Simulation summary

* Au6In2BiSb3 in Pm: GAM (remark: doubtful: it includes the strain energy of another functional's geometry) enthalpy of mixing ΔH_mix from the Cmcm end members Au3InBi2 and Au3InSb2 -1.564 meV/atom